Within TPSS, cubic ScGe₂TaO₆ (space group Fm3̄m, no. 225) (remark: doubtful) is found to have a harmonic mean of the directional hole effective masses of 1.570 m₀. orthorhombic Nb₂MoSi₆ (space group C222, no. 21) (-2.25% biaxial strain in the (001) plane) was studied in MACE-MPA-0 (machine-learned potential), where its strain energy equals 18.53 meV/atom and its average in-plane normal stress (+ tensile, − compressive) equals -9.851 GPa. hexagonal boron nitride (space group P6̄m2, no. 187) (+1.5% biaxial strain in the (0001) plane) was studied in rev-vdW-DF2, where its strain energy equals 12.76 meV/atom and its average in-plane normal stress (+ tensile, − compressive) equals 15.20 GPa. rhombohedral CdZnTe₂ (space group R3m, no. 160) was studied in PET-MAD-S 1.6 (machine-learned potential), where its softest optical mode frequency at q = 0 (negative if unstable) equals 37.55 cm⁻¹. monoclinic Pd₄SiGe₃ (space group Pm, no. 6) (at 10 GPa) was studied in PBEsol, where its atomic volume equals 14.7 Å³ per atom. rhombohedral VHfCN (space group R3m, no. 160) was studied in WC (remark: doubtful: it includes the strain energy of another functional's geometry), where its formation enthalpy equals -1.12 eV/atom. monoclinic Si₂CO₆ (space group C2, no. 5) (+2.4% uniaxial strain along [010], other dimensions held) was studied in LDA, where its harmonic mean of the directional hole effective masses equals 2.671 m₀ and its uniaxial normal stress (compression negative) equals 3.706 GPa. Within PET-MAD-S 1.6 (machine-learned potential), In2GaAl2N5 (space group Cm) is found to have a bulk modulus K of 176 GPa.